Computed values

1. Fe6IrPtAl8 (I4/mmm): MACE-MPA-0 (machine-learned potential) volume per atom 12.4 A^3/atom
2. Ta<sub>4</sub>Rh<sub>5</sub> (I4/mmm, #139): PBEsol volume per atom 15.3 A^3/atom
3. Ba<sub>3</sub>CaSn<sub>2</sub>Sb<sub>4</sub> (C2, #5): PBEsol volume per atom 33.3 A^3/atom
4. TiMo<sub>4</sub>S<sub>8</sub>Se<sub>2</sub> (Cm, #8): rVV10 volume per atom 19.1 A^3/atom
5. LiAg<sub>3</sub>Cu<sub>2</sub>P<sub>2</sub>S<sub>8</sub> (C2, #5): PBEsol volume per atom 18.9 A^3/atom
6. Cd<sub>3</sub>Se<sub>2</sub>Te (I-4m2, #119): r²SCAN volume per atom 30.9 A^3/atom
7. platinum triiodide (PtI<sub>3</sub>) (C2/c, #15): r²SCAN volume per atom 35.2 A^3/atom
8. Mn<sub>2</sub>FeB<sub>2</sub> (P4/mbm, #127): PBEsol volume per atom 8.4 A^3/atom
9. U2CrN3 (Immm): PBEsol volume per atom 12.1 A^3/atom
10. In<sub>3</sub>GaTe<sub>2</sub>Se<sub>2</sub> (Pm, #6): rVV10 volume per atom 32.7 A^3/atom
11. Sr<sub>5</sub>CaSn<sub>10</sub> (Amm2, #38): r²SCAN volume per atom 31.1 A^3/atom
12. Ca<sub>4</sub>Co<sub>4</sub>B<sub>3</sub>C (I4mm, #107): SevenNet-0 (machine-learned potential) volume per atom 17.4 A^3/atom